Task: estimate the r2SCAN result for a Zn atom (bonded to 4 O; 2.67 Å from the defect) at interstitial H (charge +1; as a hydroxyl; nearest metals Zn at 2.5 Å, Ga at 2.5 Å, Zn at 2.5 Å, Zn at 2.6 Å and Zn at 2.7 Å) in Ga-Zn-O in the amorphous phase (Ga:Zn at. ratio 1:5) (remark: not checked against measurements; a learned potential made the glass; without the cell's charged background, about 0.2 eV higher per unit of positive charge; with the core hole its sign may differ).
Answer: initial-state Zn 1s core-level binding energy shift relative to the Zn average in the defect-free film -0.29 eV and initial-state Zn 1s core-level binding energy shift relative to the same atom in the defect-free structure 0.02 eV

Q: What does r2SCAN give for a Zn atom (bonded to 4 O; 2.55 Å from the defect) at interstitial H (charge +1; as a hydroxyl; nearest metals Zn at 2.5 Å, Ga at 2.5 Å, Zn at 2.5 Å, In at 2.7 Å and In at 2.7 Å) in amorphous multicomponent oxide with In, Ga and Zn cations in a mole ratio of 2:1:2 (remark: not checked against measurements; a learned potential made the glass; includes a lasting rearrangement of the glass; without the cell's charged background, about 0.2 eV higher per unit of positive charge; with the core hole its sign may differ)?
A: The initial-state Zn 1s core-level binding energy shift relative to the Zn average in the defect-free film is -0.30 eV and the initial-state Zn 1s core-level binding energy shift relative to the same atom in the defect-free structure is -0.09 eV.